Computed values

Q: What does r2SCAN+rVV10 give for initially clean Si(100)-p(2×2) with buckled dimers after adsorption of 6.8 Br atoms per nm² (A = 1.18 nm² per surface cell) (remark: from a provisional projection)?
A: The pre-modification mean ICOHP of the Si-Si back bonds that survive, at surface Si that becomes bonded to 1 added Br is -5.59 eV and the avg. ICOHP (Si–Si back bonds, intact), after modification, surface Si bound to 1 added Br is -5.28 eV.

Task: estimate the r2SCAN+rVV10 result for a rearranged NH2- and NH-terminated amorphous Si3N4 surface at an adsorbed HCl coverage of 5.2 nm⁻² (A = 1.16 nm² per surface cell) (remark: a rebuilt layer, which a real surface needn't reach; from a provisional projection; one patch of a glass that a learned potential made).
Answer: average ICOHP of the intact N–Si back bonds before surface modification (lifted surface N bonded to 1 added H) -7.52 eV and ⟨ICOHP⟩ of intact N–Si back bonds after modification (lifted surface N carrying 1 added H) -8.64 eV

Task: estimate the r2SCAN+rVV10 result for 4H-SiC(0001), with one H on each top Si atom, after adsorbing 2.0 HF per nm² (A = 0.98 nm² per surface cell) (remark: a rebuilt layer, which a real surface needn't reach; from a provisional projection; on the hexagonally stacked one of this polytype's two terraces).
Answer: average C-Si back-bond ICOHP before surface modification (bonds that stay intact, surface C that receives 1 added H) -7.08 eV and post-modification mean ICOHP of surviving back bonds to Si at surface C bonded to 1 added H -7.27 eV

Task: estimate the r2SCAN+rVV10 result for an α-quartz SiO2(0001) slab with 7.0 HBr adsorbed per nm² of its initially bare, Si–O–Si-bridged face (A = 1.44 nm² per surface cell) (remark: a rebuilt layer, which a real surface needn't reach; from a provisional projection).
Answer: average O-Si back-bond ICOHP before surface modification (bonds that stay intact, surface O that receives 1 added H) -9.05 eV and post-modification mean ICOHP of surviving back bonds to Si at surface O bonded to 1 added H -9.13 eV